First-principles data

When substitutional Br at the Mo site 3.1 Å below the Si-terminated (112) surface of tetragonal MoSi2 (Br relaxes off the site) is calculated with BEEF-vdW on rescaled rev-vdW-DF2 geometries (remark: the same calculation in rev-vdW-DF2 missed its lab check on pure metals; metastable, as a structure with a displaced host atom lies over 1 eV lower; reference state: metastable, as a structure with a displaced host atom lies lower), the energy of segregation from the corresponding site 5.0 Å deep to this site (negative if favorable) is -1.17 eV. We ran HSE06 on r2SCAN geometries on (0001) intrinsic stacking fault of type I2 with an Na interstitial in ZnO [P6_3mc] (charge +1) (remark: not checked against measurements) and found that its minimum segregation energy over sites in the planar fault, for the side of the polar fault on which the defect has the lower energy, negative if bound to the fault is 0.750 eV and its dopant segregation energy at the most favorable site near the fault, taken from the side of the polar fault with the lower dopant energy, negative values meaning segregation is favored is -0.007 eV. When interstitial Li atom at an intrinsic stacking fault (ISF) on (111) in Ge [Fd-3m] (charge +1) is calculated with r2SCAN (VASP) (remark: not checked against measurements; the reference site may not be converged), the E_seg at the most favorable fault site, negative for attraction to the fault is -0.110 eV. When substitutional P on the Mo site at the maximum of the generalized stacking fault energy (GSFE) curve for 1/2[11-1] slip on the (112) plane in Mo [Im-3m] is calculated with r2SCAN meta-GGA (remark: not checked against measurements), the segregation energy at the site closest to the fault plane (negative = bound) is -1.321 eV. When one hafnium atom incorporated in delta-phase Ni2Si at the silicon lattice site 3.1 Å below the (100) surface terminated by nickel (axes b < a < c) is calculated with RPBE on rescaled rev-vdW-DF2 geometries (remark: the same calculation in rev-vdW-DF2 missed its lab check on pure metals; metastable, as a structure with a displaced host atom lies lower; reference state: metastable, as a structure with a displaced host atom lies lower), the energy of segregation from the corresponding site 3.5 Å deep to this site (negative if favorable) is -0.09 eV. We ran r2SCAN (VASP) on C on Si's site at the extrinsic stacking fault on (111) in Si [Fd-3m] (charge 0) (remark: not checked against measurements) and found that its segregation energy at the site closest to the fault plane (negative = bound) is 0.024 eV, its E_seg at the most stable site near the fault, negative for binding is 0.004 eV and its change in fault energy per 1% of sites, estimated for a dilute random solid solution is -2.0 mJ/m². We ran HSE06 on r2SCAN geometries (VASP) on Si on C's site at the quadruple Shockley stacking fault (4,4) on (0001) in SiC [P63mc] (4H polytype, Zhdanov numbers counted towards the Si face, charge 0) (remark: not checked against measurements) and found that its ΔE_seg = E(site nearest fault plane) − E(bulk cubic site) is 0.031 eV and its minimum segregation energy over sites near the fault (with respect to the cubic site in the bulk, negative for attraction) is 0.008 eV. When Zn_Cd at the (111) intrinsic stacking fault in CdTe [F-43m] (charge 0) is calculated with r2SCAN meta-GGA (remark: not checked against measurements), the segregation energy at the site closest to the fault plane (negative = bound) is 0.011 eV, the E_seg at the most stable site near the fault, negative for binding is 0.002 eV and the change in fault energy per 1% of sites, estimated for a dilute random solid solution is 0.1 mJ/m². When Mo on Ru's site at the top of the slip by [001] on (110) in RuAl [Pm-3m] is calculated with RPBE on r2SCAN geometries (remark: not checked against measurements; the straight path's top, though a path that relaxes sideways is lower), the segregation energy at the site closest to the fault plane (negative = bound) is -0.332 eV. When interstitial B at the extrinsic stacking fault on (111) in Cu [Fm-3m] is calculated with r2SCAN meta-GGA (remark: not checked against measurements), the E_seg at the most favorable fault site, negative for attraction to the fault is -0.086 eV. We ran PBEsol on rescaled r2SCAN geometries (VASP) on Sb on C's site at the intrinsic stacking fault on (111) in C [Fd-3m] (charge +1) (remark: not checked against measurements) and found that its segregation energy at the site closest to the fault plane (negative = bound) is -0.756 eV. When interstitial Cu atom at an intrinsic stacking fault (ISF) on (111) in ZnSe [F-43m] (charge +1) is calculated with r2SCAN meta-GGA (remark: not checked against measurements), the minimum segregation energy over sites in the planar fault, for the side of the polar fault on which the defect has the lower energy, negative if bound to the fault is 0.006 eV and the dopant segregation energy at the most favorable site near the fault, taken from the side of the polar fault with the lower dopant energy, negative values meaning segregation is favored is -0.003 eV.